First-principles data

* adsorbate-free Si(100) with tilted dimers in a p(2×2) arrangement, band of the rock of CH3 bonded to N (mixed with the rock of CH3 bonded to C; the lower in wavenumber of 2 such; 7 modes per cell) at the reacting site after the step Hf(NEtMe)4 → Hf(NEtMe)3* + NEtMe*, 1.2 nm² surface cell: DFT-PBEsol (remark: not checked against measurements; the product may have lower forms) infrared intensity (per cell, field normal to the surface) 5.8 km/mol
* Q³ α-cristobalite SiO$_2$(101) surface (4.9 SiOH nm⁻²), band of the Hf-O stretch of OH bonded to Hf (mixed with the bend of OH bonded to Hf; the higher in wavenumber of 2 such; one mode per cell) at the reacting site before the step Hf-O-H* + ZrCl4 → Hf-O-ZrCl3* + HCl (earlier: HfCl4 binds at O-H and loses Cl as HCl, then H2O replaces the grafted group's Cl with OH, releasing HCl (three times)), 1.6 nm² surface cell: rev-vdW-DF2 (remark: not checked against measurements; less sure, as it couples to atoms that were held) infrared intensity (per cell, field normal to the surface) 0.7 km/mol
* hydroxylated α-Al$_2$O$_3$(0001) surface with 15.3 bridging OH groups per nm², band of the O-H stretch of hydrogen-bonded OH bonded to two Al and Ru (one mode per cell) at the reacting site after the step Ru(chd)(CO)3 → Ru(chd)(CO)2* + CO (chd = 1,3-cyclohexadiene), 1.4 nm² surface cell: DFT-PBEsol (remark: not checked against measurements; the product may have lower forms) infrared intensity (per cell, field normal to the surface) 20 km/mol
* amorphous InGaZnO4 with 6.9 OH per nm², band of the bend of OH bonded to two Zn (mixed with the Mo-O stretch of O bonded to Ga and Mo; the 2nd highest in wavenumber of 3 such; one mode per cell) at the reacting site before the step O-MoO2Cl* + H2O → O-MoO2(OH)* + HCl (earlier: MoO2Cl2 binds at O-H and loses Cl as HCl), 1.2 nm² cell: DFT-PBEsol (remark: not checked against measurements; one small patch, and a learned potential made the glass) infrared intensity (per cell, field normal to the surface) 0.5 km/mol